First-principles data

At the GGA-PBEsol level, the band of the bend of CH bonded to two C and Hf (the 2nd highest in wavenumber of 5 such; 2 modes per cell) at the reacting site after the step O-Hf(C5H5)2Cl* + H2O → O-Hf(C5H5)2(OH)* + HCl (earlier: HfCp2Cl2 binds at O-H and loses Cl as HCl) on OH-terminated α-cristobalite SiO2(101) with 4.9 single Si-OH groups per nm² (in-plane cell area of 1.6 nm²) (remark: not checked against measurements; another conformer than in r2SCAN+rVV10; the product may have lower forms) shows an infrared intensity (per cell, field normal to the surface) of 0.0 km/mol.